- Σ11 (332) [1$\bar{1}$0] symmetric tilt boundary of face-centered cubic gold: RPBE (remark: not checked against measurements) work of separation, W$_{sep}$ 0.84 J m-2
- fcc-Cu(001)/O/fcc-Cu(001) with an interfacial O areal density of 15.6 nm⁻², listed from the bottom up, close-packed rows parallel: PBEsol (remark: the same calculation in r2SCAN missed its lab check; an idealized interface; the parted faces rebuild; a lower structure may exist) minimum work of separation 0.78 J m-2
- asymmetric Σ9 (111)/($\bar{1}$$\bar{1}$5) grain boundary with tilt axis [1$\bar{1}$0] in face-centered cubic rhodium: PBEsol (remark: not checked against measurements) work of separation, W$_{sep}$ 4.02 J m-2
- CsCl-type NiAl(110) / 6.9 B atoms nm⁻² / CsCl-type NiAl(110), listed from the bottom up, close-packed rows parallel: r2SCAN (remark: this method missed its lab check; an idealized interface; the parted faces rebuild; a lower structure may exist) minimum work of separation 3.31 J m-2
- Σ67 (776)[1-10] symmetric tilt grain boundary in bcc W: r2SCAN (remark: not checked against measurements) work of separation, W$_{sep}$ 5.06 J m-2
- Σ17 (223)/[1$\bar{1}$0] symmetric tilt GB in B1-TaC: RPBE (remark: not checked against measurements) work of separation, W$_{sep}$ 4.06 J m-2
- the (103) twin boundary in C54 TiSi2, with a the shortest axis and c the longest: PBEsol (remark: not checked against measurements) work of separation, W$_{sep}$ 3.84 J m-2
- the Σ11 (110) twist grain boundary in fcc Al: r2SCAN (remark: not checked against measurements; the cut leaves faces that lie above the crystal's plain ones) work of separation, W$_{sep}$ 1.68 J m-2
- the Σ3 (110) twist grain boundary in fluorite NiSi2: RPBE (remark: not checked against measurements) work of separation, W$_{sep}$ 1.43 J m-2
- the (1 1 -2 10)[1-100] symmetric tilt grain boundary in hcp Ru: r2SCAN (remark: not checked against measurements) work of separation, W$_{sep}$ 4.46 J m-2
- Σ3 (44$\bar{5}$)/($\bar{2}$$\bar{2}$7)[1$\bar{1}$0] ATGB of CsCl-type IrAl: RPBE (remark: not checked against measurements) work of separation, W$_{sep}$ 3.57 J m-2
- the CsCl-type RhAl(110) / 3.2 O atoms per nm² / CsCl-type RhAl(110) junction, listed from the bottom up, close-packed rows parallel: r2SCAN (remark: this method missed its lab check; an idealized interface; the parted faces rebuild) minimum work of separation 3.18 J m-2